First-principles data

Crystal & Space group & Method & Magnetic moment [μB/atom] \\
\hline
CsRb2IrO4 & I-4m2 & PBEsol+SOC & 0.2 \\